DFT results

- 4H-carborundum (#186), Ir(Si) center, 4H polytype, Si(h) site, q = +1, no phonon-carrier scattering, defect concentration 1×10²⁰ cm⁻³, directionally averaged: PBEsol (partly with r2SCAN force constants) + T-matrix and Boltzmann transport (remark: the same calculation in r2SCAN missed its lab check on dopants that give free carriers; the defect's scattering is probably a little low; from a small supercell, whose images affect the defect strongly; the force constants are rough) lattice thermal conductivity at 300 K (with only the defect's force-constant change) 302 W/(m K)